Q: What does HSE give for Ni on W's site beside an adatom of H in free-standing monolayer 2H-WS2 (remark: a hybrid suits the metal reservoir poorly; not checked against measurements)?
A: The formation energy when neutral (from fcc Ni, H2 gas and bcc W) is 4.28 eV.

Task: estimate the rev-vdW-DF2 result for C on N's site beside a vacancy of N in free-standing monolayer h-BN (remark: not checked against measurements).
Answer: formation energy when neutral (from graphite and N2 gas) 9.78 eV

Task: estimate the HSE result for a single Cl-for-S substitution at an inner site of unsupported monolayer TiS<sub>3</sub> (remark: depends on the cell's size; not checked against measurements).
Answer: formation energy in the neutral charge state with gas-phase Cl<sub>2</sub> and α-S as references -0.04 eV

Q: What does r²SCAN+rVV10 give for P substituting for Cl in free-standing monolayer BiOCl (remark: the same atoms are lower as another defect; not checked against measurements)?
A: The formation energy when neutral (from black P and Cl2 gas) is 4.98 eV.

Task: estimate the r²SCAN+rVV10 result for Zn substituting for Sn next to a S vacancy in free-standing monolayer 1T-SnS<sub>2</sub> (remark: not checked against measurements).
Answer: formation energy when neutral (from hcp Zn, α-Sn and α-S) 1.48 eV

Q: What does HSE give for an adsorbed F atom on free-standing monolayer 2H-WSe<sub>2</sub> under 2% biaxial compressive strain (remark: not checked against measurements)?
A: The uncharged-defect formation energy (μ from F<sub>2</sub> gas) is -0.39 eV.

Task: estimate the rev-vdW-DF2 result for W on Mo's site in free-standing monolayer MoS2 (2H) under 2% biaxial tension (remark: a lower bound, as the guest's own compounds aren't counted; not checked against measurements).
Answer: formation energy of the neutral defect under Mo-rich conditions, with μ_W referenced to bcc W 0.16 eV and formation energy of the neutral defect under S-rich conditions, with μ_W referenced to bcc W -2.48 eV

Task: estimate the rev-vdW-DF2 result for N atom adsorbed on the surface of a freestanding 1T-ZrSe<sub>2</sub> monolayer (remark: the same atoms are lower as another defect; not checked against measurements).
Answer: uncharged-defect formation energy (μ from N<sub>2</sub> gas) 2.77 eV

Task: estimate the r²SCAN+rVV10 result for Sc_ad on free-standing ML 2H-MoSe<sub>2</sub> (remark: the same atoms are lower as another defect; not checked against measurements).
Answer: E<sub>f</sub> (q = 0) vs. hcp Sc 2.14 eV

Task: estimate the r²SCAN+rVV10 result for CH<sub>3</sub> substituting for Te in freestanding monolayer 2H-MoTe<sub>2</sub> (remark: the same atoms are lower as another defect; not checked against measurements).
Answer: formation energy when neutral (from graphite, H2 gas and solid Te) 2.14 eV

Q: What does HSE give for In atom adsorbed on the surface of a freestanding 1T-SnSe<sub>2</sub> monolayer (remark: depends on the cell's size; not checked against measurements)?
A: The neutral defect formation energy relative to bulk In is 0.06 eV.

Q: What does HSE give for interstitial Zr inside the layer in free-standing monolayer ZrNCl (β) (remark: the same atoms are lower as another defect; not checked against measurements)?
A: The E<sub>f</sub> (q = 0) vs. hcp Zr is 3.83 eV.

Task: estimate the HSE result for Ti on Se's site in free-standing monolayer InSe (remark: the same atoms are lower as another defect; not checked against measurements).
Answer: neutral-state defect formation energy relative to hcp Ti and solid Se 3.62 eV

Q: What does HSE give for an adatom of N on free-standing monolayer 1T-ZrS2 (remark: the same atoms are lower as another defect; not checked against measurements)?
A: The uncharged-defect formation energy (μ from N<sub>2</sub> gas) is 3.20 eV.

Q: What does rev-vdW-DF2 give for a single C-for-N substitution at an inner site of unsupported monolayer MoSi<sub>2</sub>N<sub>4</sub> (remark: depends on the cell's size; not checked against measurements)?
A: The formation energy when neutral (from graphite and N2 gas) is 2.97 eV.

Task: estimate the HSE result for an adatom of F on the Se face on free-standing monolayer WSSe (Janus 2H) (remark: not checked against measurements).
Answer: uncharged-defect formation energy (μ from F<sub>2</sub> gas) -0.36 eV

Q: What does rev-vdW-DF2 give for a vacancy of Pt beside an adatom of H in free-standing monolayer 1T-PtSe2 (remark: depends on the cell's size; the same atoms are lower as another defect; not checked against measurements)?
A: The formation energy when neutral (from H2 gas and fcc Pt) is 2.86 eV.

Task: estimate the r²SCAN+rVV10 result for an adatom of F on free-standing monolayer SnSe (puckered) (remark: not checked against measurements).
Answer: uncharged-defect formation energy (μ from F<sub>2</sub> gas) -2.55 eV